Calculations on Ag2ZnTiSe4 in No. 121 (temperature: 600, bands: hse06, carriers: holes, doping: 19) with strained cells' levels (r²SCAN, without spin-orbit coupling) yield a deformation potential constant for holes of 1.9 eV.
Calculations on wurtzite gallium nitride in No. 186 with strained cells' levels (r²SCAN, without spin-orbit coupling) yield a deformation potential constant for holes of 2.2 eV.
Calculations on Y3InTe6 in No. 36 (temperature: 900, bands: hse06, carriers: holes, doping: 19) with strained cells' levels (r²SCAN, without spin-orbit coupling) yield a deformation potential constant for holes of 2.5 eV.
With strained cells' levels (r²SCAN, without spin-orbit coupling), we obtain for BaCuScS3 in No. 63 a deformation potential constant for holes of 2.0 eV.
Calculations on HgInAlSe4 in No. 82 with strained cells' levels (r²SCAN, without spin-orbit coupling) yield a deformation potential constant for holes of 2.4 eV.
Calculations on InRh3S6 in No. 141 (temperature: 900, bands: hse06, carriers: holes, doping: 19) with strained cells' levels (r²SCAN, without spin-orbit coupling) yield a deformation potential constant for holes of 1.2 eV.
Calculations on AgSe in Pa-3 (temperature: 300, bands: hse06, carriers: holes, doping: 19) with strained cells' levels (r²SCAN, without spin-orbit coupling) yield a deformation potential constant for holes of 2.0 eV.
Calculations on Li3Ti4Ir4CuSi4 in No. 215 (temperature: 900, bands: hse06, carriers: holes, doping: 19) with strained cells' levels (r²SCAN, without spin-orbit coupling) yield a deformation potential constant for holes of 1.0 eV.
Calculations on YGeTe3 in No. 36 (temperature: 900, bands: hse06, carriers: holes, doping: 19) with strained cells' levels (r²SCAN, without spin-orbit coupling) yield a deformation potential constant for holes of 2.4 eV.
Calculations on CuAu3Ga2Al2Te8 in P2 with strained cells' levels (r²SCAN, without spin-orbit coupling) yield a deformation potential constant for holes of 1.8 eV.
Calculations on antimony telluride in No. 164 (temperature: 600, bands: hse06, carriers: holes, doping: 19) with strained cells' levels (r²SCAN, without spin-orbit coupling) yield a deformation potential constant for holes of 6.2 eV.
Calculations on Pt4SnGe3Te4 in No. 146 (temperature: 300, bands: hse06, carriers: holes, doping: 19) with strained cells' levels (r²SCAN, without spin-orbit coupling) yield a deformation potential constant for holes of 2.3 eV.